Simulation summary

Calculations on tetragonal CaPd4Si3 (P4/mmm, no. 123) with r²SCAN yield a real part of the dielectric function at 633 nm of -9.9 and an absorptive part ε2 of the complex permittivity for 633 nm light of 12.
With r²SCAN, we obtain for Mg2Ir5AlSi2 (P4/mbm) a real part of the dielectric function at 633 nm of -0.58 and an absorptive part ε2 of the complex permittivity for 633 nm light of 13.
With r²SCAN, we obtain for hexagonal AsCaRh6Si3 (P-6m2, no. 187) a real part of the dielectric function at 633 nm of 6.5 and an absorptive part ε2 of the complex permittivity for 633 nm light of 23.
Calculations on NdCo4B (P6/mmm) with r²SCAN yield a real part of the dielectric function at 633 nm of -3.2 and an absorptive part ε2 of the complex permittivity for 633 nm light of 23.
With r²SCAN, we obtain for tetragonal La2PdPt3Sn4 (P-4m2, no. 115) a real part of the dielectric function at 633 nm of -1.9 and an absorptive part ε2 of the complex permittivity for 633 nm light of 15.
With r²SCAN, we obtain for tetragonal Ga4InPt3Y2 (P-4m2, no. 115) a real part of the dielectric function at 633 nm of -3.7 and an absorptive part ε2 of the complex permittivity for 633 nm light of 14.
Calculations on rhombohedral AuCTaTi (R3m, no. 160) with r²SCAN yield a real part of the dielectric function at 633 nm of -2.2 and an absorptive part ε2 of the complex permittivity for 633 nm light of 21.
With r²SCAN, we obtain for hexagonal Au2CaIn (P63/mmc, no. 194) a real part of the dielectric function at 633 nm of -12 and an absorptive part ε2 of the complex permittivity for 633 nm light of 8.2.
Calculations on orthorhombic AuSe3Y4 (Cmmm, no. 65) with r²SCAN yield a real part of the dielectric function at 633 nm of 1.5 and an absorptive part ε2 of the complex permittivity for 633 nm light of 8.1.
Calculations on tetragonal Mo2PdRh (P4/mmm, no. 123) with r²SCAN yield a real part of the dielectric function at 633 nm of -7.4 and an absorptive part ε2 of the complex permittivity for 633 nm light of 40.
With r²SCAN, we obtain for Mg5CuGa4 (P4/mmm) a real part of the dielectric function at 633 nm of -26 and an absorptive part ε2 of the complex permittivity for 633 nm light of 11.
Calculations on orthorhombic Nb7Ta2Ti3 (Immm, no. 71) with r²SCAN yield a real part of the dielectric function at 633 nm of -5.6 and an absorptive part ε2 of the complex permittivity for 633 nm light of 12.